Compound & Space group & Case & Functional & Ionization energy [eV] \\
\hline
silicon monoselenide & Cmc21, orthorhombic & (0 1 0)-oriented surface & r2SCAN+rVV10 & 4.96 \\
palladium phosphide sulfide & Pbcn, orthorhombic & (1 0 0)-oriented surface & r2SCAN+rVV10 & 5.89 \\